Calculated properties

We ran r2SCAN+rVV10 on antimony on the hafnium site in 1T-HfS2 in P-3m1 (remark: this charge state isn't settled) and found that its Bader charge of the Sb atom in charge state +1 is 1.76 e and its Bader charge of the Sb atom in charge state -1 is 1.38 e.